First-principles data

Ca3Ga4Al2 [#12] by DFT-PBEsol → θD from elastic constants 362.4 K